First-principles data

* Na2TlPSe4 (No. 121): r²SCAN (remark: without LO-TO splitting) highest phonon wavenumber at q = 0 (without LO–TO splitting) 417 cm-1
* TiIr4Al5 (No. 123): HSEsol D(E) averaged from about 0.2 eV below to about 0.2 eV above E_F 0.196 states/eV per atom
* YAgSeS (No. 156): LDA formation energy -1.34 eV/atom
* Ba2LuSbO6 (Fm-3m): TASK calculated E_g 5.36 eV